Calculated properties

| Compound | Symmetry | Case | Method | Remark | Result |
|---|---|---|---|---|---|
| La2CuAu | #38 | - | PET-MAD-S 1.6 (machine-learned potential) | without LO-TO splitting | highest phonon wavenumber at q = 0 (without LO–TO splitting) 124 cm⁻¹ |
| Zr2Rh3Si | R-3m | - | PET-OMat-S (machine-learned potential) | without LO-TO splitting | highest phonon wavenumber at q = 0 (without LO–TO splitting) 382 cm⁻¹ |
| HfSn3S3Se5 | #156 | +0.5% uniaxial strain along [11-20] | HSE06+D3(BJ) | - | volume 23.4 A^3/atom |
| LuLaC2 | R-3m | on the lattice of LuLaO2 | r2SCAN+rVV10 | - | density of states within about 0.2 eV of the Fermi energy 1.230 states/eV per atom |
| ordered In0.4Al0.6As0.4Sb0.6 | #44 | - | LDA | - | orientationally averaged effective hole mass (harmonic average) 0.087 m0 |
| WMo2S5Te | #156 | - | HISS+SOC | - | calculated VBM–CBM gap 0.21 eV |
| Y2Ga2AlN5 | #160 | - | LC-ωPBE | - | calculated VBM–CBM gap 7.75 eV |
| AlBAs2 | #160 | - | CHGNet 0.3.0 (machine-learned potential) | - | volume 18.1 A^3/atom |